Calculated properties

Calculations on the Σ87 (11 -7 2)[11-2] symmetric tilt grain boundary in bcc W with DFT (r2SCAN) yield a distance from the center of the largest interstitial hole to the nearest nucleus of 2.23 Å.

Calculations on scission of chemisorbed RuCl(CO)2 into adsorbed Ru(CO)2 and adsorbed Cl on CsCl-type RuSi(110) with Ru/Si termination with rev-vdW-DF2 (remark: the saddle is mainly another motion than the bond's breaking) yield a Ru-Cl bond length in the transition state (breaking bond) of 3.82 Å, a magnitude of the imaginary vibrational wavenumber at the saddle point, slab kept rigid of 27 cm⁻¹, a net QTAIM charge on the adsorbate in the transition state of -1.26 e and a change in forward activation energy on including zero-point energy of -0.03 eV.

With r2SCAN ΔSCF, we obtain for an In atom (with a share of the trapped electrons; neighbours O at 2.12, 2.31, 2.34, 2.37 and 2.48 Å; nearest metal In at 2.98 Å; 1.89 Å from the defect) at an O vacancy (charge 0; the missing O was bonded to 3 In; nearest metals In at 1.7 Å, In at 1.9 Å, In at 2.6 Å, Ga at 3.4 Å and Ga at 3.5 Å) in amorphous In-Ga oxide (In:Ga = 1:1) (remark: not checked against measurements; a learned potential made the glass) a XPS chemical shift ΔEb of the In 3d level relative to its mean in the defect-free film of -0.13 eV.

Calculations on the reaction O(surface) + 2 HBr(g) → 2 Br(surface) + H2O(g) on InGaZnO4 (amorphous, initially bare) after 2-for-1 substitution of Br for O at 3.4 O sites per square nanometer (1.16 nm² surface cell) with r2SCAN+rVV10 (remark: not checked against measurements; a rebuilt layer, which a real surface needn't reach; one patch of a glass that a learned potential made) yield an average reaction energy from zero to this coverage of -2.88 eV and an average reaction energy from 1.7 per nm² to this coverage of -2.56 eV.

Calculations on a Zn atom (bonded to 3 O at 1.84 to 1.92 Å) in amorphous ternary oxide containing indium and zinc in a mole ratio of 1 to 2 (defect-free, melt-quenched sample 1) with DFT (r2SCAN) (remark: such values missed their lab check; a learned potential made the glass) yield a ⁶⁷Zn quadrupolar coupling constant C_Q of 58.0 MHz and a η (EFG) of 0.20.

Calculations on (Al,Si):ZrO2, tetragonal P42/nmc, 6.25% Al plus 3.12% Si cation-site substitution with compensating vacancies on 1.56% of O sites (σ = 0, single SQS configuration, Zr29Al2SiO63) with DFT (LDA) (remark: not checked against measurements; the cell is held, and may deform if free) yield an average ion-clamped dielectric constant ε∞ of 5.35.

Calculations on the P(Si)–V(O) complex in hafnium(IV) silicate (HfSiO4) [I41/amd, No. 141] (ground-state configuration in each charge state) with hybrid DFT (HSE06) (remark: not checked against measurements) yield a ΔE_form at ε_vol = -1.5% (hydrostatic), q = -3, EF at VBM of 175 meV, a ΔE_form at ε_vol = +1.5% (hydrostatic), q = -3, EF at VBM of -215 meV, a formation enthalpy change of the defect in charge state -3 with -2% equibiaxial strain in the (001) plane, Fermi energy at the valence-band edge of 256 meV, a formation enthalpy change of the defect in charge state -3 with +2% equibiaxial strain in the (001) plane, Fermi energy at the valence-band edge of -512 meV, a formation energy at -1% strain under [100] uniaxial stress relative to the unstrained crystal, charge state -3, energetically most favourable orientation, Fermi level at the valence band maximum of 53 meV and a formation energy at +1% strain under [100] uniaxial stress relative to the unstrained crystal, charge state -3, energetically most favourable orientation, Fermi level at the valence band maximum of -142 meV.

With RPBE, we obtain for a vacancy of N in theta-TaN [P-6m2] (remark: not checked against measurements) a minimum principal component of the elastic dipole tensor (positive = expansive) of -1.4 eV, a second-largest principal component of the elastic dipole tensor (positive if the defect expands the lattice) of -1.4 eV and a maximum eigenvalue of the elastic dipole tensor Pij (positive = expansive) of 2.3 eV.

Calculations on the gas-phase dissociative ionization e⁻ + ZnH(NEtMe) → ZnH⁺ + NEtMe + 2 e⁻ with r2SCAN-D4//ωB97X-D3(BJ) (remark: not checked against measurements) yield a thermodynamic threshold (T = 0 K) of 10.91 eV.

Calculations on the gas-phase dissociative ionization e⁻ + IrOCl3 → IrOCl2 + Cl⁺ + 2 e⁻ with CCSD(T)//ωB97X-D3(BJ) (remark: not checked against measurements; some of this molecule's thresholds have a large triples correction) yield a thermodynamic threshold (T = 0 K) of 14.96 eV.

Calculations on elemental silicon (Si) [Fd-3m, No. 227] (at a constant hydrostatic tensile stress of 2 GPa) with DFT (PBEsol) yield a lattice parameter along the a axis of 5.477 Å.

With r2SCAN+rVV10, we obtain for the reaction Hf(C2H5)2* + F* + C2H6(g) → Hf(C2H5)3* + HF(g) at a top Hf atom (originally bonded to 5 F and 1 O) on non-crystalline HfO2 with 6.7 F atoms per square nanometre (1.19 nm² surface cell) (remark: not checked against measurements; a state may be metastable; one patch of a glass that a learned potential made; the surface is metastable, as it has a lower form) a reaction energy of the ligand's uptake of 2.87 eV.

Calculations on Y(Ru) in elemental ruthenium (Ru) with RPBE (remark: the same calculation in PBEsol missed its lab check) yield a minimum principal component of the elastic dipole tensor (positive = expansive) of 17.3 eV, a second-largest principal component of the elastic dipole tensor (positive if the defect expands the lattice) of 17.3 eV and a maximum eigenvalue of the elastic dipole tensor Pij (positive = expansive) of 23.8 eV.

With ωB97M-V//ωB97X-D3(BJ), we obtain for the gas-phase dissociation SnH3Me⁺ → SnH2Me + H⁺ (remark: not checked against measurements) a reaction energy for dissociation at 0 K of 7.20 eV.

With DFT (r2SCAN), we obtain for the 12 Zn atoms in amorphous In-Ga-Zn-O (In:Ga:Zn = 4:1:1) (defect-free, melt-quenched sample 3) (remark: not checked against measurements; a learned potential made the glass) a standard deviation of per-atom Zn 1s binding-energy shifts in the initial-state approximation of 0.17 eV, a lowest initial-state Zn 1s core-level shift (CLS) with respect to the mean binding energy of -0.26 eV and a largest positive deviation of the initial-state Zn 1s core-electron binding energy (CEBE) from its mean over the atoms of 0.26 eV.

Calculations on the reaction Zr* + 4 F* + 2 Hacac(g) → Zr vacancy + ZrF2(acac)2(g) + 2 HF(g) at a top Zr atom (originally bonded to 6 F) on β-ZrF4(-111) (1.80 nm² cell) with HSE06-D3(BJ)//r2SCAN+rVV10 (remark: r2SCAN+rVV10 missed its lab check on which materials etch) yield an overall ΔE per removed atom of 1.99 eV.

With r2SCAN+rVV10, we obtain for Ge-doped polar orthorhombic Hf0.5Zr0.5O2 (Pca2₁) with Ge on 6.25% of cation sites (single-domain (111) epitaxial film at +1% in-plane biaxial strain, single Hf15Zr15Ge2O64 SQS, 1 ∥ long axis, 3 ∥ polarization defined relative to the fluorite phase) (remark: not checked against measurements) a d33,f along the film normal of -2.72 pm/V.

With DFT (r2SCAN), we obtain for Si on C's site near the interface of SiO2 on the polar faces of 4H-SiC (5.8 Å into the 4H-SiC from interface 2, the C face, (000-1), of 4H-SiC against SiO2, at a site bonded to 4 Si) (remark: one site in one model; one charge is only metastable; the same calculation in HSE06 missed its lab check) a (+2/+1) charge transition level above the VBM of 4H-SiC of -0.30 eV.

With DFT (PBEsol), we obtain for barium-doped ZrO2 in the polar Pca2_1 phase, Ba on 3.12% of cation sites with compensating V_O on 1.56% of O sites (single-domain (001) epitaxial film at -2% in-plane biaxial strain, single Zr31BaO63 SQS, 1 ∥ long axis, 3 ∥ polarization defined relative to the fluorite phase) (remark: not checked against measurements; functionals disagree widely) a d33,f along the film normal of -2.69 pm/V.

With ωB97M-V//r2SCAN+rVV10, we obtain for HCOOH on clean MgO(100) (coverage 0.71 per nm², reacted: split into CHO2 (on Mg) and H (on O), 1 O-H bond opened) (remark: other products may be lower) a ΔE_ads, reactive, from the gas phase (exothermic < 0) of -1.59 eV.

Calculations on the HF/Mo(321) adsorption system with rev-vdW-DF2 yield a nearest surface Mo distance from adsorbate F of 2.39 Å and a fluorine–hydrogen bond length in the adsorbate of 0.99 Å.

Calculations on the reaction Ni(iPr-dad)2(g) + Si2H6(g) → NiSi2(s) + 4 CH3C(CH2)NH2(g) + 2 C2H4(g) + H2(g) (iPr-dad: 1,4-diisopropyl-1,4-diazabutadiene) with ωB97M(2) with measured sublimation enthalpies and rev-vdW-DF2's formation energy of the solid (remark: the same calculation in ωB97M-V missed its lab check) yield a ΔH_298K for the reaction of 0.17 eV.

With r2SCAN+rVV10//rev-vdW-DF2, we obtain for CH3N* → CH3* + N* on the Si-terminated tetragonal MoSi2(112) surface (remark: the same calculation in rev-vdW-DF2 missed its lab check) an intrinsic activation energy of the surface step, from the adsorbed reactant of 2.15 eV.

Calculations on the reaction Si-C + NH3 → Si-NH2 + H-C of one molecule with one Si-C bond in non-crystalline SiC hydrogenated to 42 at.% H (cell formula Si40C44H60) (attack at Si in 4-fold C coordination, breaking a typical 1.88 Å bond to C, which has 2 H and 2 Si nearest neighbors and bond angles of 107°, 108° and 111° with that bond) with rev-vdW-DF2 on r2SCAN+rVV10 geometries (remark: not checked against measurements; the glass is a bond-switching model) yield an insertion energy of the intact molecule from the gas phase to a site beside the bond in the empty glass of -0.30 eV.